Calculated properties

monoclinic (P21/c) ZrO2 with S on 3.12% of the anion sites, no external stress, supercell composition Zr32O62S2 by r2SCAN (remark: not checked against measurements) → mean optical permittivity 5.12
Y,F-codoped t-ZrO2 (P42/nmc) with 6.25% Y on the cation sublattice and 3.12% F on the anion sublattice, no applied stress, one SQS realization with cell contents Zr30Y2O62F2 by HSE06 (remark: not checked against measurements) → mean optical permittivity 4.61
P21/c monoclinic phase of HfO2 with Si dopants occupying 12.5% of cation sites, no applied stress, one SQS realization with cell contents Hf28Si4O64 by PBEsol (remark: not checked against measurements; the monoclinic phase is strongly distorted) → mean optical permittivity 4.78
gadolinium and fluorine co-doped monoclinic ZrO2 (P21/c) with cation-site and anion-site dopant fractions of 6.25% and 3.12% respectively, no applied stress, one SQS realization with cell contents Zr30Gd2O62F2 by PBEsol (remark: not checked against measurements) → mean optical permittivity 5.18
t-Hf0.5Zr0.5O2:Dy (P42/nmc) with 12.5% Dy on the cation sublattice and 3.12% charge-compensating V_O on the O sublattice, no applied stress, one SQS realization with cell contents Hf14Zr14Dy4O62 by r²SCAN+rVV10 (remark: not checked against measurements; the tetragonal cell is distorted, and is tetragonal only on average; nearer to cubic than to tetragonal) → mean optical permittivity 4.82
Y/W co-substituted Pca2₁ ZrO2 (Y on 12.5% of cation sites, W on 6.25% of cation sites), no applied stress, one SQS realization with cell contents Zr26Y4W2O64 by HSE06 (remark: not checked against measurements) → mean optical permittivity 4.63
tetragonal (P42/nmc) ZrO2 with Al on 3.12% of the cation sites, Y on 3.12% of the cation sites and compensating vacancies on 1.56% of the O sites, stress-free, one quasi-random Zr30AlYO63 cell by HSE06 (remark: not checked against measurements) → mean optical permittivity 4.64
tetragonal (P42/nmc) ZrO2 with Sn on 6.25% of the cation sites and uncompensated vacancies on 3.12% of the O sites, stress-free, one quasi-random Zr30Sn2O62 cell by r²SCAN+rVV10 (remark: not checked against measurements) → mean optical permittivity 5.26
monoclinic (P21/c) ZrO2 with Al on 6.25% of the cation sites and Ta on 6.25% of the cation sites, stress-free, one quasi-random Zr28Al2Ta2O64 cell by r2SCAN (remark: not checked against measurements) → mean optical permittivity 4.81
75% Zr-substituted polar orthorhombic HfO2 (Pca21) with layer-by-layer dopant filling of adjacent cation planes normal to b, no external stress, supercell composition Zr24Hf8O64 by r2SCAN (remark: not checked against measurements) → mean optical permittivity 4.96
tetragonal (P42/nmc) Hf0.5Zr0.5O2 with Gd on 6.25% of the cation sites and compensating vacancies on 1.56% of the O sites, clamped to the polar phase's (001) plane at -2% biaxial strain, in its own lowest orientation, one quasi-random Hf15Zr15Gd2O63 cell by r2SCAN (remark: not checked against measurements; the tetragonal cell is distorted, and is tetragonal only on average) → mean optical permittivity 4.82
Sm-doped polar orthorhombic HfO2 (Pca2₁) with Sm on 12.5% of cation sites and charge-compensating vacancies on 3.12% of O sites, no applied stress, one SQS realization with cell contents Hf28Sm4O62 by LDA (remark: not checked against measurements) → mean optical permittivity 5.04
tetragonal P42/nmc ZrO2 with Al and Mo substituting 12.5% and 6.25% of the cations, respectively, no applied stress, one SQS realization with cell contents Zr26Al4Mo2O64 by HSE06 (remark: not checked against measurements; the tetragonal cell is distorted, and is tetragonal only on average) → mean optical permittivity 4.61
monoclinic (P21/c) Hf0.5Zr0.5O2 with Ti on 12.5% of the cation sites, stress-free, one quasi-random Hf14Zr14Ti4O64 cell by LDA (remark: not checked against measurements) → mean optical permittivity 5.42
monoclinic ZrO2 of space group P21/c doped with Gd (6.25% of cation sites) and Sc (6.25% of cation sites), compensated by vacancies on 3.12% of O sites, no applied stress, one SQS realization with cell contents Zr28Gd2Sc2O62 by r2SCAN (remark: not checked against measurements) → mean optical permittivity 4.72
monoclinic (P21/c) ZrO2 with Lu on 12.5% of the cation sites and Ta on 12.5% of the cation sites, stress-free, one quasi-random Zr24Lu4Ta4O64 cell by HSE06 (remark: not checked against measurements) → mean optical permittivity 4.50
tetragonal (P42/nmc) ZrO2 with Al on 6.25% of the cation sites, compensating vacancies on 1.56% of the O sites and uncompensated vacancies on 3.12% of the O sites, stress-free, one quasi-random Zr30Al2O61 cell by LDA (remark: not checked against measurements) → mean optical permittivity 6.06
t-phase (P42/nmc) HfO2 with Al and Si dopants on 6.25% and 3.12% of the cation sites and compensating vacancies on 1.56% of the O sublattice, no applied stress, one SQS realization with cell contents Hf29Al2SiO63 by PBEsol (remark: not checked against measurements; the tetragonal cell is distorted, and is tetragonal only on average) → mean optical permittivity 4.95
tetragonal (P42/nmc) Hf0.5Zr0.5O2 with Tm on 18.8% of the cation sites and compensating vacancies on 4.69% of the O sites, stress-free, one quasi-random Hf13Zr13Tm6O61 cell by r2SCAN (remark: not checked against measurements; nearer to cubic than to tetragonal) → mean optical permittivity 4.73
t-Hf0.5Zr0.5O2 (space group P42/nmc) with 6.25% Ge on cation sites and 3.12% uncompensated V_O per O site, no applied stress, one SQS realization with cell contents Hf15Zr15Ge2O62 by HSE06 (remark: not checked against measurements; the tetragonal cell is distorted, and is tetragonal only on average; the cell is held, and may deform if free) → mean optical permittivity 4.63
t-ZrO2:Mg (P42/nmc) with 6.25% Mg on the cation sublattice and 3.12% charge-compensating V_O on the O sublattice, epitaxially strained to the (111) plane of the polar phase at -2% biaxial strain, in its own lowest-energy orientation, single Zr30Mg2O62 SQS by PBEsol (remark: not checked against measurements) → mean optical permittivity 5.39
tetragonal P42/nmc HfO2 with Lu and Ta substituting 12.5% and 12.5% of the cations, respectively, no applied stress, one SQS realization with cell contents Hf24Lu4Ta4O64 by PBEsol (remark: not checked against measurements; the tetragonal cell is distorted, and is tetragonal only on average) → mean optical permittivity 5.20
polar orthorhombic (Pca21) Hf0.75Zr0.25O2 with Ba on 3.12% of the cation sites and compensating vacancies on 1.56% of the O sites, stress-free, one quasi-random Hf23Zr8BaO63 cell by r²SCAN+rVV10 (remark: not checked against measurements) → mean optical permittivity 4.79
monoclinic (P21/c) HfO2 with Te on 12.5% of the cation sites, stress-free, one quasi-random Hf28Te4O64 cell by r2SCAN (remark: not checked against measurements) → mean optical permittivity 4.79